## SiO2(101) (α-cristobalite, single SiOH: 4.9 nm⁻²), surface O atom (bonded to H and Si, and to Ru of the adsorbate; level with the adsorbate-free surface's top heavy atom) beside the adsorbed product of the step O-Ru(C5H5)(CO)2* + H2O → O-Ru(OH)(CO)2* + CpH (earlier: RuCpEt(CO)2 binds at O-H and loses Et as C2H6), coverage = 0.61/nm2
PBEsol ΔSCF on r²SCAN+rVV10 geometries results
remark: its lab check passed, but had no case like this; the product may have lower forms
BE(O 1s) relative to E_vac of the surface prior to adsorption (single-line experimental calibration): 539.49 eV
ΔE_B(O 1s) relative to the substrate line: 1.55 eV

## oxygen vacancy with 2 incorporated fluorine atoms near the interface of amorphous Al2O3 on amorphous InGaZn4O7, depth in a-InGaZn4O7 = 0.2 Å, relative to interface 2
HSE results
remark: one site in one model; not checked against measurements
E_bind (>0 if bound) with respect to 2 separate F_i at 7.0 Å inside a-InGaZn4O7, E_F at the a-InGaZn4O7 conduction-band minimum: 1.52 eV

## decomposition of surface-bound SiF3 to surface-bound SiF2 and fluorine adatom on Mo(110)
r²SCAN+rVV10//rev-vdW-DF2 results
remark: not checked against measurements
reaction energy at infinite separation of the adsorbed species: 0.25 eV

## amorphous Al2O3 with 7.2 OH/nm², reaction HfCp2Cl2 → Hf(C5H5)2Cl* + Cl* (HfCp2Cl2 = dichlorobis(cyclopentadienyl)hafnium), supercell area of 1.11 nm²
r²SCAN+rVV10 results
remark: one patch of a glass that a learned potential made; the slab has a lower form
Hf–O separation at the saddle point for the bond that forms: 2.10 angstrom
Cl–Al separation at the saddle point for the bond that forms: 3.79 angstrom
Hf–Cl separation at the saddle point for the bond that breaks: 3.15 angstrom
lower bound on the imaginary frequency of the transition state: 60 cm^-1

## dissociative attachment process e + CHClBrI → H + CClBrI⁻ in the gas phase
r²SCAN-D4//ωB97X-D3(BJ) results
remark: not checked against measurements
0 K thermochemical limit for the reaction: 1.45 eV

## Si0.5Ge0.5 (100) (2x1, H termination, 1 H/dimer atom), reaction Si-H* + ZnEt2 → Si-ZnEt* + C2H6 (ligand exchange on a hydrogen-ended surface), surface supercell of 1.22 nm²
transition-state theory on ωB97M-V//r²SCAN+rVV10 with a CCSD(T) cluster correction results
remark: not checked against measurements; one random arrangement of the alloy
common logarithm of the rate constant in s⁻¹ for the adsorbed reactant to cross the barrier at 100 °C: -8.2
common logarithm of the rate constant in s⁻¹ for the adsorbed reactant to cross the barrier at 200 °C: -3.7
common logarithm of the rate constant in s⁻¹ for the adsorbed reactant to cross the barrier at 300 °C: -0.8
common logarithm of the rate constant in s⁻¹ for the adsorbed reactant to cross the barrier at 400 °C: 1.2

## polar orthorhombic Hf0.5Zr0.5O2 (space group 29) with a cation-site Ti fraction of 6.25%, epitaxial constraint: polar phase (001), biaxial strain +1%, orientation of lowest energy for this phase, 1 SQS, Hf15Zr15Ti2O64
DFT-LDA results
remark: not checked against measurements
smallest of the three pseudocubic lattice parameters: 4.948 angstrom
intermediate pseudocubic lattice constant: 5.026 angstrom
maximum pseudocubic lattice parameter: 5.237 angstrom

## Hf0.5Zr0.5O2 (polar orthorhombic Pca2₁) doped with Al on 18.8% of the cation sublattice and charge-balanced by vacancies on 4.69% of O sites, stress-free, Hf13Zr13Al6O61 SQS supercell, one configuration
r²SCAN results
remark: not checked against measurements
average high-frequency dielectric constant ε_∞: 4.52

## decomposition AlF2I* → AlFI* + F* over Al-terminated γ-TiAl(110)
r²SCAN+rVV10//rev-vdW-DF2 results
remark: this method puts whole depositions too far uphill; the slab's lower magnetic state isn't used
reaction energy at infinite separation of the adsorbed species: 0.51 eV

## NH3 on the 2×1 reconstructed Si(100) surface terminated by one F per dimer atom, associative (non-dissociative) adsorption at 0.85 nm⁻²
r²SCAN+rVV10 results
remark: not checked against measurements
electronic adsorption energy ΔE_ads, exothermic negative: -0.60 eV

## unsupported 2-cation-layer ZrO2 (101) slab cleaved from the tetragonal P42/nmc phase, each surface loses 4 O per 45 Å² cell and gains 2 F per O lost, hkl referred to a 3.6 × 3.6 × 5.2 Å cell
r²SCAN+rVV10 results
remark: not checked against measurements; the film left that phase as it relaxed, and what it became depends on the search; the phase may yet survive in DFT
layer-averaged cation Bader charge (cation layer 1 from the surface, mean of top and bottom): 2.77 e

## intermetallic YPt2Sn in P6_3/mmc, geometry optimized at the r²SCAN level
r²SCAN + Boltzmann transport with a constant mean free path results
remark: this method missed its lab check; so anisotropic that a polycrystal's value can lie far from the mean
295 K ordinary Hall coeff. (low field, B along a, − for electrons, + for holes): 2.36 ×10⁻¹⁰ m³/C
ordinary weak-field Hall coefficient at 295 K with the field along the c axis (negative for electron-like carriers): 4.58 ×10⁻¹⁰ m³/C
direction-averaged ordinary low-field Hall coefficient R_H at 295 K (negative for electrons): 3.10 ×10⁻¹⁰ m³/C

## polar orthorhombic (Pca21) HfO2 with uncompensated vacancies on 3.12% of the O sites, (111) film at 0% biaxial strain, Hf32O62 cell
GGA-PBEsol results
remark: not checked against measurements
cell parameter a: 5.226 angstrom
lattice constant b: 5.015 angstrom
cell length c: 5.022 angstrom

## 2H-WS2 in P63/mmc, Ca on W's site, with the pure elements as reservoirs
r²SCAN+rVV10 with HSE06 band edges results
remark: not checked against measurements
formation energy with the Fermi level at midgap: 2.07 eV
stable charge state q at midgap E_F: -1 e

## the reaction Al(C2H5)3* → Al(C2H5)2* + C2H5* on Al-terminated Al3Ta(110)
harmonic transition-state theory on RPBE//rev-vdW-DF2 results
remark: it probably has a faster way to split; an earlier saddle may be higher
log10 of the forward rate coefficient in s⁻¹ at 200 °C: 13.0
log10 of the forward rate coefficient in s⁻¹ at 300 °C: 13.1
log10 of the forward rate coefficient in s⁻¹ at 400 °C: 13.1
log10 of the reverse rate coefficient in s⁻¹ per surface site at 300 °C, for unit coverages of the reacting species: 9.3
log10 of the reaction probability per gas-surface collision at 300 °C: -6.0

## two-atom system of uncharged F and Pb in free space, lowest state found, head-on (180° c.m. scattering), c.m. energies
scalar-relativistic Hartree-Fock results
remark: not checked against measurements; lacks spin-orbit coupling, which matters here
minimum interatomic separation R_min in a collision at 1 eV: 1.614 angstrom
minimum interatomic separation R_min in a collision at 3 eV: 1.546 angstrom
minimum interatomic separation R_min in a collision at 10 eV: 1.409 angstrom
minimum interatomic separation R_min in a collision at 30 eV: 1.229 angstrom
minimum interatomic separation R_min in a collision at 100 eV: 0.983 angstrom

## polar orthorhombic hafnium(IV) oxide in Pca2_1, Ru_i migration, path: the lowest for long-range travel along one line, charge +1
HSE results
remark: not checked against measurements
migration barrier E_m: 2.60 eV

## the sublimation 1/2 Cu2(C10H22N3)2(s) → CuC10H22N3(g) (C10H22N3 has SMILES CC(C)N=C([N-]C(C)C)NC(C)C), molecular crystal, space group C2/c, 2 formula units per primitive cell
r²SCAN+rVV10//rev-vdW-DF2 results
remark: the same calculation in rev-vdW-DF2 missed its lab check on differences between like compounds
static-lattice sublimation energy: 319.0 kJ mol⁻¹
ΔH_subl at 298 K (est., static energy less 2RT): 314.0 kJ mol⁻¹

## the aqueous conversion of [In(C3H2O4)(H2O)4]⁺ (octahedral, singlet, ligand bound by 2 carboxyl O) to [In(C3H2O4)(H2O)5]⁺ (capped trigonal prismatic, singlet, ligand bound by 2 carboxyl O), balanced by liquid water; ligand, in any protonation state: malonate
r²SCAN-D4/SMD//B3LYP-D4 with no outer waters results
remark: not checked against measurements
standard free energy change ΔG° at 25 °C: 10.9 kJ mol⁻¹

## decomposition of adsorbed CH3C(CH)NCHCHNC(CH)CH3 to adsorbed CH3C(CH)NCHCHN and adsorbed CH3CCH on Al/Ni-terminated NiAl(110)
rev-vdW-DF2 results
N-C bond length in the transition state (breaking bond): 1.96 angstrom
magnitude of the imaginary vibrational wavenumber at the saddle point, slab kept rigid: 369 cm^-1
net Bader charge of the adsorbate at the transition state: -2.94 e
E_ZPE(TS) − E_ZPE(IS): -0.12 eV

## gas-phase formation of MoHF4 and SiH3SiH2F from MoF5 and Si2H6 via ligand exchange
r²SCAN-D4//ωB97X-D3(BJ) results
remark: not checked against measurements
ΔH_rxn at 298 K: -12.8 kJ mol⁻¹

## bare W(110), C atom (bonded to H, 2 C and Ru; one of 5 alike) of intact adsorbed RuCp2, coverage 0.88 per nm²
PBEsol ΔSCF on r²SCAN+rVV10 geometries results
remark: not checked against measurements; partly dissociated, with a bond stretched by over 18%
C 1s XPS chemical shift vs. C bonded to H, 2 C and Ru in RuCp2 vapor with the work function of the adsorbate-free surface added: -0.69 eV

## vacant N site at the (11-20)-oriented 180° domain wall in w-AlN, armchair polarity inversion boundary, +1 charge state, one defect for every 107 Å² of boundary
PBEsol on r²SCAN+rVV10 geometries results
remark: not checked against measurements; uncorrected for its images' field, which can attract the wall
defect–wall interaction energy, with attraction counted as positive: 0.203 eV
unsigned energy difference of the defect between the two domains: 0.000 eV

## intermetallic PtAl in P2_13, ideal stoichiometry
PBEsol + transition-state theory with r²SCAN vibrations results
remark: the same calculation in r2SCAN missed its lab check on diffusion in compounds; a lower path may exist
E_a of the net-transport (non-tracer) diffusivity of Pt at 300 °C: 3.94 eV
log₁₀ of the Pt diffusivity for net mass transport (not the tracer diffusivity) in cm²/s at 100 °C: -53.1
log₁₀ of the Pt diffusivity for net mass transport (not the tracer diffusivity) in cm²/s at 300 °C: -34.5
log₁₀ of the Pt diffusivity for net mass transport (not the tracer diffusivity) in cm²/s at 400 °C: -29.4